crystal; space group; system; theory; heat of solution of N on C's site [eV]; heat of solution of N on C's site at saturation [eV]; change of volume by one atom of N on C's site [Å³]
TiVC2; R-3m; dilute N solute; r²SCAN; -1.69; 0.53; -0.8